DFT results

Calculations on triclinic BaCrP2O7 [#2] with DFT-HSE06 yield a magnetic moment per atom of 0.36 μB/atom. Calculations on a neutral interstitial O atom (O_i) in tetragonal Zr4RhGa [#97] (periodic cell with 24 atoms) with DFT-PBEsol yield a DOS within ~0.4 eV of EF of 1.012 states/eV per atom. With DFT-PBEsol, we obtain for a (101) film of HfTiSi (about 10 Å thick (on the ordered crystal's own axes), with V for the outermost Ti) a magnetic moment per atom of 0.19 μB/atom. With DFT-PBEsol, we obtain for tetragonal yttrium nickel borocarbide [#139] a mean atomic volume of 10.6 Å³ per atom. Calculations on rhombohedral NbIr3 [#166] with DFT-HSE06 yield a K0 of 357 GPa. With DFT-HSE06, we obtain for the (100) surface plane of orthorhombic Ge2Si2C [#44] (thickness t = 7.1 Å) a calculated E_gap of 0.00 eV. With EV93, we obtain for the (100) surface plane of tetragonal Ag3Te [#139] (thickness t = 4.3 Å) a conduction band minimum below the vacuum level of 3.29 eV. Calculations on tetragonal Rh8Co [#139] with DFT (LDA) (remark: not the ground state) yield a DOS within ~0.2 eV of EF of 1.409 states/eV per atom, a spin polarisation of the electronic states near the Fermi level of 4.72 % and a largest atomic spin magnetic moment of 0.811 μB. With DFT-HSE06, we obtain for a neutral Ni vacancy in Ti2Ni2Ga [P4/mbm] (30-atom cell, from the pure elements) (remark: doubtful: it includes the strain energy of another functional's geometry) a ΔEf of 1.07 eV. With r2SCAN+D3(BJ), we obtain for InSiTe3 [P-31m] a unit-cell parameter a of 7.072 Å and a c-axis length of 7.234 Å. With HSEsol, we obtain for the (100) surface plane of tetragonal BaAg4Sb2 [#136] (thickness t = 12.7 Å) (remark: doubtful: it includes the strain energy of another functional's geometry) a surface energy σ of 0.61 J m-2. With DFT-r2SCAN, we obtain for orthorhombic TiNb3Al6Pt6 [#25] a K0 of 181 GPa. With DFT-PBEsol, we obtain for a neutral Pb antisite on the S site (Pb_S) (site 1 of 3) in orthorhombic ordered PbS0.875Se0.125 [#65] (periodic cell with 32 atoms) an average displacement of first-nearest-neighbor atoms away from the defect site of 0.116 Å and a largest displacement magnitude among host-lattice atoms of 0.141 Å. Calculations on the neutral Ag vacancy (V_Ag) in tetragonal RhAg2In [#123] (periodic cell with 32 atoms) with DFT-PBEsol yield a DOS within ~0.4 eV of EF of 0.300 states/eV per atom. Calculations on the (11-20) surface plane of hexagonal CaCdPH [#186] (thickness t = 10.5 Å) with DFT-r2SCAN yield a surface energy σ of 0.76 J m-2. With DFT-r2SCAN, we obtain for Se-site Cl (Cl_Se) in cubic Ag3AsSe4 [#215] (1 out of 16) a unit-cell parameter a of 5.939 Å, an average bond length at the dopant site (4 nearest neighbors) of 2.804 Å and a relative change in volume per atom of 0.035 %. Calculations on Zn substituting for In (next to 1 In and 11 Pd) in Pd13In3 [Amm2] (1 in 6) with DFT-PBEsol yield a DOS within ~0.4 eV of EF of 0.879 states/eV per atom. With r2SCAN+rVV10, we obtain for V4AuC2S [P-6m2] a DOS within ~0.4 eV of EF of 0.627 states/eV per atom. Calculations on hexagonal Ag2Al [#189] with DFT-r2SCAN yield a unit-cell parameter a of 7.726 Å, a c-axis length of 2.864 Å, a ρ of 8.168 g/cm3, an average nearest-neighbor distance of 2.757 Å and an average nearest-neighbor distance around Al (CN = 11) of 2.800 Å. In experiments on Ag2Al (Mg type (hP2), P63/mmc), the density is 8.12 g/cm³. With DFT-r2SCAN, we obtain for the neutral O vacancy (V_O) in rhombohedral KLi6BiO6 [#166] (28-atom simulation cell, with respect to the elemental phases) (remark: doubtful: two programs disagree under PBEsol) a ΔEf of 3.65 eV. With WC, we obtain for the (110) surface plane of ZB indium phosphide (thickness t = 18.7 Å) a calculated min. direct gap of 0.901 eV. Experimentally, bulk InP (zincblende, F-43m) has a band gap of 1.34 eV (300 K, direct). Calculations on Ca4MnHgO6 [C2/m] with DFT-HSE06 yield a largest atomic spin magnetic moment of 4.412 μB. With DFT-r2SCAN, we obtain for the (010) surface plane of orthorhombic Pt3Ni2Al [#65] (thickness t = 17.4 Å) a magnetic moment per atom of 0.37 μB/atom. Calculations on S-site Cl (Cl_S) in orthorhombic ordered CdS0.25Te0.75 [#25] (1 out of 4) with DFT-HSE06 yield a calculated largest energy gap near the Fermi level of 1.222 eV and a calculated energy separation between the highest filled and lowest empty states of 0.000 eV. Calculations on LiNbO3-type zinc metagermanate with SevenNet-l3i5+D3(BJ) (machine-learned potential) yield a mean atomic volume of 9.8 Å³ per atom. With DFT (LDA), we obtain for tetragonal CeCd3 [#139] a magnetic moment per atom of 0.20 μB/atom. Calculations on As-site Si (Si_As) (site 3 of 6) in trigonal GaBAs2 [#156] (1 out of 24) with BEEF-vdW yield a calculated energy separation between the highest filled and lowest empty states of 0.000 eV. With DFT-r2SCAN, we obtain for a neutral Sc antisite on the In site (Sc_In) in tetragonal Sc3In2Al [#123] (24-atom simulation cell, with respect to the elemental phases) a ΔEf of 0.90 eV. Calculations on a neutral native Cr interstitial (Cr_i) in tetragonal CrSnO4 [#119] (30-atom simulation cell, with respect to the elemental phases) with DFT-PBEsol yield a ΔEf of -1.48 eV. Calculations on Se-site Sb (Sb_Se) (site 3 of 4) in orthorhombic ordered TiW0.5Mo0.5Se4 [#44] (1 out of 16) with r2SCAN+D3(BJ) yield a DOS within ~0.4 eV of EF of 0.322 states/eV per atom. Calculations on the neutral In vacancy (V_In) (site 2 of 3) in orthorhombic ordered In0.875Al0.125P [#42] (periodic cell with 32 atoms) with DFT-r2SCAN yield an average displacement of first-nearest-neighbor atoms away from the defect site of -0.207 Å and a largest displacement magnitude among host-lattice atoms of 0.282 Å. Calculations on Ta-site Mn (Mn_Ta) in L21 TaCo2Al (1 out of 8) with MACE-MPA-0 (machine-learned potential) yield a substitutional energy of 0.03 eV.